LAK with a full core hole on r2SCAN geometries run on amorphous In-Ga-Zn oxide (In:Ga:Zn = 4:1:1), O atom (neighbours Ga at 1.81 Å (which has 4 O), Zn at 1.96 Å (4 O), In at 2.11 Å (6 O)), defect-free, quenched sample 7, rearranged to a lower form, 1 eV broadening, energy scale calibrated to ZnO's measured peak (remark: such values missed their lab check; a learned potential made the glass) finished: onset energy of the oxygen K-edge NEXAFS spectrum at the 0.25 Mb level = 532.15 eV, centroid energy of the O K-edge absorption spectrum between 528 and 548 eV = 538.24 eV, energy position of peak 1 of 2 in the O K-edge X-ray absorption near-edge structure = 534.4 eV, hν at the 2nd of 2 O K-edge absorption maxima = 536.6 eV
LAK with a full core hole on r2SCAN geometries run on amorphous In-Ga-Zn-O (In:Ga:Zn = 1:3:6), O atom (neighbours Ga at 1.87 Å (which has 4 O), Zn at 1.99 Å (4 O), Zn at 2.02 Å (4 O), Zn at 2.26 Å (3 O); 3.45 Å from the defect) at an O vacancy (charge 0; the missing O was bonded to 4 Zn; nearest metals Zn at 1.6 Å, Zn at 1.8 Å, Zn at 1.8 Å, Zn at 2.9 Å and Zn at 3.1 Å), broadening width 1 eV, energies corrected to reproduce the experimental peak in ZnO (remark: such values missed their lab check; a learned potential made the glass) finished: onset energy of the oxygen K-edge NEXAFS spectrum at the 0.25 Mb level = 532.12 eV, centroid energy of the O K-edge absorption spectrum between 528 and 548 eV = 538.40 eV, position of the only O K-edge absorption peak = 536.5 eV
r2SCAN with a full core hole run on amorphous In-Zn oxide (In:Zn = 2:1), O atom (neighbours In at 2.12 Å (which has 5 O), In at 2.13 Å (5 O), In at 2.42 Å (5 O), In at 2.49 Å (6 O); 2.44 Å from the defect) at an O vacancy (charge +2; the missing O was bonded to 4 In; nearest metals In at 2.4 Å, In at 2.4 Å, In at 2.7 Å, In at 2.9 Å and Zn at 3.6 Å), 1 eV broadening, energy scale calibrated to ZnO's measured peak (remark: such values missed their lab check; a learned potential made the glass) finished: onset energy of the oxygen K-edge NEXAFS spectrum at the 0.25 Mb level = 530.85 eV, centroid energy of the O K-edge absorption spectrum between 528 and 548 eV = 537.92 eV, energy position of peak 1 of 3 in the O K-edge X-ray absorption near-edge structure = 532.3 eV, hν at the 2nd of 3 O K-edge absorption maxima = 537.5 eV, energy position of peak 3 of 3 in the O K-edge absorption spectrum = 544.6 eV
r2SCAN with a full core hole run on amorphous In-Ga-Zn-O (In:Ga:Zn = 3:1:1), O atom (neighbours In at 2.05 Å (which has 6 O), In at 2.12 Å (6 O), In at 2.15 Å (6 O), In at 2.53 Å (6 O)), melt-quench model no. 7, without defects, 1 eV smearing, energy calibration from the experimental ZnO peak position (remark: such values missed their lab check; a learned potential made the glass) finished: onset energy of the oxygen K-edge NEXAFS spectrum at the 0.25 Mb level = 531.80 eV, centroid energy of the O K-edge absorption spectrum between 528 and 548 eV = 538.45 eV, energy position of peak 1 of 2 in the O K-edge X-ray absorption near-edge structure = 533.4 eV, hν at the 2nd of 2 O K-edge absorption maxima = 538.7 eV
r2SCAN with a full core hole run on amorphous In-Ga-O with In:Ga = 1:5, O atom (neighbours Ga at 1.88 Å (which has 5 O), Ga at 1.88 Å (4 O), Ga at 2.06 Å (5 O)), melt-quench model no. 5, without defects, 1 eV smearing, energy calibration from the experimental ZnO peak position (remark: such values missed their lab check; a learned potential made the glass) finished: onset energy of the oxygen K-edge NEXAFS spectrum at the 0.25 Mb level = 532.65 eV, centroid energy of the O K-edge absorption spectrum between 528 and 548 eV = 539.10 eV, energy position of peak 1 of 3 in the O K-edge X-ray absorption near-edge structure = 534.2 eV, hν at the 2nd of 3 O K-edge absorption maxima = 540.6 eV, energy position of peak 3 of 3 in the O K-edge absorption spectrum = 544.8 eV
LAK with a full core hole on r2SCAN geometries run on amorphous Ga-Zn-O with Ga:Zn = 1:1, O atom (neighbours Ga at 1.85 Å (which has 4 O), Ga at 1.85 Å (4 O), Zn at 2.21 Å (4 O), Zn at 2.36 Å (5 O)), melt-quench model no. 4, without defects, 1 eV smearing, energy calibration from the experimental ZnO peak position (remark: such values missed their lab check; a learned potential made the glass) finished: onset energy of the oxygen K-edge NEXAFS spectrum at the 0.25 Mb level = 532.34 eV, centroid energy of the O K-edge absorption spectrum between 528 and 548 eV = 538.62 eV, energy position of peak 1 of 6 in the O K-edge X-ray absorption near-edge structure = 533.8 eV, hν at the 2nd of 6 O K-edge absorption maxima = 535.2 eV, energy position of peak 3 of 6 in the O K-edge absorption spectrum = 536.8 eV, E_peak (O K-edge XAS, peak 4 of 6) = 538.3 eV
r2SCAN with a full core hole run on amorphous In-Ga-Zn-O (In:Ga:Zn = 2:1:2), mean spectrum of 8 random O atoms, melt-quench model no. 7, without defects, 1 eV smearing, energy calibration from the experimental ZnO peak position (remark: such values missed their lab check; a learned potential made the glass) finished: onset energy of the oxygen K-edge NEXAFS spectrum at the 0.25 Mb level = 531.87 eV, centroid energy of the O K-edge absorption spectrum between 528 and 548 eV = 538.51 eV, energy position of peak 1 of 2 in the O K-edge X-ray absorption near-edge structure = 535.1 eV, hν at the 2nd of 2 O K-edge absorption maxima = 538.7 eV
r2SCAN with half a core hole run on low-density amorphous structure of InGaZnO4 at 5.53 grams per cubic centimetre, O atom (neighbours Zn at 1.88 Å (which has 3 O), Ga at 1.90 Å (4 O), Zn at 1.99 Å (4 O), In at 2.21 Å (6 O)), melt-quench model no. 5, without defects, 1 eV smearing, energy calibration from the experimental ZnO peak position (remark: such values missed their lab check; a learned potential made the glass) finished: onset energy of the oxygen K-edge NEXAFS spectrum at the 0.25 Mb level = 532.44 eV, centroid energy of the O K-edge absorption spectrum between 528 and 548 eV = 539.14 eV, energy position of peak 1 of 4 in the O K-edge X-ray absorption near-edge structure = 535.1 eV, hν at the 2nd of 4 O K-edge absorption maxima = 538.3 eV, energy position of peak 3 of 4 in the O K-edge absorption spectrum = 540.7 eV, E_peak (O K-edge XAS, peak 4 of 4) = 545.5 eV
LAK with a full core hole on r2SCAN geometries run on amorphous Ga-Zn-O with Ga:Zn = 5:1, O atom (neighbours Ga at 1.82 Å (which has 4 O), Ga at 1.87 Å (4 O), Zn at 2.26 Å (5 O)), quenched structure 4 without defects, reorganized into a lower-energy form, spectrum broadened by 1 eV, energy scale aligned using the measured ZnO peak (remark: such values missed their lab check; a learned potential made the glass) finished: onset energy of the oxygen K-edge NEXAFS spectrum at the 0.25 Mb level = 532.28 eV, centroid energy of the O K-edge absorption spectrum between 528 and 548 eV = 538.36 eV, energy position of peak 1 of 2 in the O K-edge X-ray absorption near-edge structure = 534.5 eV, hν at the 2nd of 2 O K-edge absorption maxima = 546.1 eV
LAK with a full core hole on r2SCAN geometries run on amorphous Ga-Zn oxide (Ga:Zn = 2:1), O atom (neighbours Ga at 1.87 Å (which has 4 O), Ga at 1.87 Å (4 O), Ga at 2.07 Å (3 O); 3.14 Å from the defect) at an O vacancy (charge 0; the missing O was bonded to 3 Ga; nearest metals Ga at 1.4 Å, Ga at 1.5 Å, Ga at 2.8 Å, Ga at 3.4 Å and Ga at 3.6 Å), 1 eV broadening, energy scale calibrated to ZnO's measured peak (remark: such values missed their lab check; a learned potential made the glass; includes a lasting rearrangement of the glass) finished: onset energy of the oxygen K-edge NEXAFS spectrum at the 0.25 Mb level = 532.37 eV, centroid energy of the O K-edge absorption spectrum between 528 and 548 eV = 538.33 eV, position of the only O K-edge absorption peak = 534.0 eV
r2SCAN with half a core hole run on amorphous In-Ga-Zn-O (In:Ga:Zn = 5:1:3), O atom (neighbours Zn at 1.98 Å (which has 4 O), In at 2.19 Å (5 O), In at 2.30 Å (4 O), In at 2.34 Å (6 O); 3.65 Å from the defect) at an O vacancy (charge 0; the missing O was bonded to 2 In and 2 Zn; nearest metals Zn at 1.5 Å, In at 1.9 Å, In at 2.0 Å, Zn at 2.9 Å and Zn at 3.5 Å), broadening width 1 eV, energies corrected to reproduce the experimental peak in ZnO (remark: such values missed their lab check; a learned potential made the glass; the structure isn't a minimum in HSE06) finished: onset energy of the oxygen K-edge NEXAFS spectrum at the 0.25 Mb level = 530.85 eV, centroid energy of the O K-edge absorption spectrum between 528 and 548 eV = 538.00 eV, energy position of peak 1 of 3 in the O K-edge X-ray absorption near-edge structure = 532.6 eV, hν at the 2nd of 3 O K-edge absorption maxima = 536.6 eV, energy position of peak 3 of 3 in the O K-edge absorption spectrum = 543.2 eV
r2SCAN with half a core hole run on amorphous In-Ga-O with In:Ga = 1:2, O atom (neighbours Ga at 1.96 Å (which has 5 O), Ga at 2.02 Å (5 O), In at 2.14 Å (5 O), Ga at 2.24 Å (6 O)), melt-quench model no. 1, without defects, 1 eV smearing, energy calibration from the experimental ZnO peak position (remark: such values missed their lab check; a learned potential made the glass) finished: onset energy of the oxygen K-edge NEXAFS spectrum at the 0.25 Mb level = 532.39 eV, centroid energy of the O K-edge absorption spectrum between 528 and 548 eV = 538.79 eV, energy position of peak 1 of 3 in the O K-edge X-ray absorption near-edge structure = 534.9 eV, hν at the 2nd of 3 O K-edge absorption maxima = 539.8 eV, energy position of peak 3 of 3 in the O K-edge absorption spectrum = 543.7 eV